r2SCAN gives the Cl_C defect in 4H-SiC (4H polytype, hexagonal (h) C site, neutral, 1 unpaired electron) a radial distance R of the 2 nearest Si atoms from Cl of 2.20 angstrom, a Cl–Si stretching force constant for the 2 nearest Si neighbors of 4.0 eV/Å², a 3rd shortest Cl–Si interatomic distance of 2.51 angstrom, a spring constant for stretching between chlorine and the 3rd closest silicon atom of 1.0 eV/Å², a d(Cl–Si) for the 4th nearest Si atom of 2.61 angstrom and a spring constant along the line from chlorine to the 4th closest silicon atom of 0.8 eV/Å². rev-vdW-DF2//r2SCAN+rVV10 gives the reaction NH3(g) + CH3* → NH2* + CH4(g) (exchange with a surface group; the molecule's H atom bonds to the surface group's C atom, and the rest of the molecule stays on the surface) at a surface Ga atom on (0001)-oriented GaN with −3.0% in-plane lattice strain and an otherwise H-covered surface (H on three top atoms in four, a neighbouring Ga bears H, 0.99 nm² cell) (remark: not checked against measurements) an activation barrier relative to the adsorbed state of 1.46 eV, a ΔE‡ measured from the infinitely separated reactants of -0.28 eV and a reverse barrier from the adsorbed products of 0.22 eV. RPBE + harmonic transition-state theory on rescaled r2SCAN geometries and vibrations gives S migration by the interstitial mechanism in Ta (space group P42/mnm) (in the fastest direction, along [001], under 1 bar of S2, as if the solution stayed dilute and no compound formed) (remark: not checked against measurements) a log10 permeability in atoms/(m·s) at 800 °C of 15.7. r2SCAN predicts that Co at the Mo(110)/TiN(111) coincidence interface with N-terminated TiN (one solute atom per 0.98 nm², matched at 14:13 surface cells, rotated by 0.8°, TiN strained by 0.2% and -2.7%) (remark: not checked against measurements; an idealized interface, with no sites tried inside the TiN) has a segregation energy at the most stable site, relative to a substitutional site in bulk Mo (negative = favorable segregation) of -0.29 eV.